DFT results

Mo6WV (P4/mmm)
functional: r2SCAN
mean V Bader volume: 10.8 Å³
mean W Bader volume: 16.8 Å³
mean Mo Bader volume: 15.9 Å³

EuC10 (Im-3)
functional: r2SCAN
mean Eu Bader volume: 20.3 Å³
mean C Bader volume: 8.6 Å³

RbNaFe2Cl6 (C2/c)
functional: r²SCAN+U+rVV10
mean Rb Bader volume: 27.0 Å³
mean Na Bader volume: 9.2 Å³
mean Fe Bader volume: 13.7 Å³
mean Cl Bader volume: 33.9 Å³

Cs3UNp2S6 (C2/m)
functional: r²SCAN+rVV10
mean Cs Bader volume: 36.2 Å³
mean U Bader volume: 21.7 Å³
mean Np Bader volume: 21.6 Å³
mean S Bader volume: 31.6 Å³

Y2SmTl3Se6 (C2/m)
functional: r²SCAN+rVV10
mean Tl Bader volume: 30.6 Å³
mean Sm Bader volume: 18.6 Å³
mean Y Bader volume: 15.3 Å³
mean Se Bader volume: 34.3 Å³

Sn2IrSc6 (P-62m)
functional: r2SCAN
mean Sc Bader volume: 13.5 Å³
mean Ir Bader volume: 40.7 Å³
mean Sn Bader volume: 40.8 Å³

Al2CuZr4 (I4mm)
functional: r2SCAN
mean Zr Bader volume: 18.3 Å³
mean Cu Bader volume: 18.8 Å³
mean Al Bader volume: 21.3 Å³

GaAuNp (P63/mmc)
functional: r2SCAN
mean Np Bader volume: 21.5 Å³
mean Au Bader volume: 25.8 Å³
mean Ga Bader volume: 18.1 Å³

IrSrNa2O4 (I-4m2)
functional: r2SCAN
mean Na Bader volume: 8.4 Å³
mean Sr Bader volume: 16.3 Å³
mean Ir Bader volume: 19.8 Å³
mean O Bader volume: 15.0 Å³

RuSb2Te (Immm)
functional: r²SCAN+rVV10
mean Ru Bader volume: 18.9 Å³
mean Sb Bader volume: 26.5 Å³
mean Te Bader volume: 28.1 Å³

Ni2Ac2Br (R-3m)
functional: r²SCAN+rVV10
mean Ac Bader volume: 28.8 Å³
mean Ni Bader volume: 18.9 Å³
mean Br Bader volume: 36.5 Å³

PtRh2Ti (P4/mmm)
functional: r2SCAN
mean Ti Bader volume: 8.8 Å³
mean Rh Bader volume: 15.3 Å³
mean Pt Bader volume: 17.6 Å³